First-principles data

F4 La2 S2 Sr1 (I4/mmm) | OFR2 | hole mass (harmonic mean over directions) 0.669 m_e
B1 Ga3 P4 (I-42m), at 3 GPa | PBEsol | computed smallest direct gap 1.089 eV
K3 Mg1 P2 Rb1 (R3m) | r2SCAN | volume 37.8 Å³ per atom
Mo2 O8 Zr1 (C2/m), -0.8% [001] uniaxial strain | r2SCAN | hole mass (harmonic mean over directions) 2.235 m_e
Au5 Pt1 (C2/m) | r2SCAN | lattice constant a 9.550 Å | lattice constant b 2.969 Å | lattice constant c 7.995 Å | density 19.05 g/cm³ | mean distance to the nearest neighbour 2.853 Å | β of the conventional cell 114.8 °
C3H6CrN2O6 (P21/m) | rVV10 (remark: doubtful) | hole mass (harmonic mean over directions) 5.101 m_e
C4H12F4O2Te2Ge2 (P-1), at 4.5 GPa | r²SCAN+rVV10+SOC | computed smallest direct gap 3.482 eV
KFeO3 (Pm-3m), spins parallel | mBEEF | net magnetic moment 0.87 μB per atom
Ir1 N1 Te1 (P21/c) | revTPSS | mean electron effective mass 0.67 electron masses
Rh4Cu6NiRu (P-1) | r2SCAN | formation energy 0.08 eV per atom
alpha-quartz GeO2, +0.75% [1-100] uniaxial strain | r2SCAN | mean electron effective mass 0.41 electron masses
Hf2ZrTiSi4 (Pm) | r2SCAN | lattice constant a 5.200 Å | lattice constant b 3.742 Å | lattice constant c 6.822 Å | density 7.610 g/cm³ | mean distance to the nearest neighbour 2.556 Å | β of the conventional cell 90.56 °